Simulation summary

formula & space group & system & method & remark & result \\
\hline
stannite-type InZn2CuS4 & - & point defect Zn_Cu & r2SCAN with HSE06 band edges & - & (+1/0) defect level above the top of the valence band 2.02 eV; donor ionization energy (+1/0) 0.03 eV \\
Al2MgSiN4 & I-42m, no. 121 & point defect Li_Mg & HSE06 hybrid DFT & further charges may be stable & acceptor ionization energy (0/-1) 1.05 eV; (0/-1) defect level below the bottom of the conduction band 3.43 eV \\